Computed values

ScAuGe (P63mc) / PBEsol / fully quasi-harmonic average linear thermal expansivity at 300 K using the PBEsol functional: 13.2 ppm/°C / absolute ratio of negative- to positive-Grüneisen mode contributions to thermal expansion at 300 K (PBEsol): 0.00 %